First-principles data

| crystal | space group | method | d$_{NN}$(Ta–F) [Å] | d$_{NN}$(Ta–Cl) [Å] | d$_{NN}$(Cs–F) [Å] |
|---|---|---|---|---|---|
| Cs2TaCl4F2 | C2/m | r2SCAN+rVV10 | 1.91 | 2.45 | 3.24 |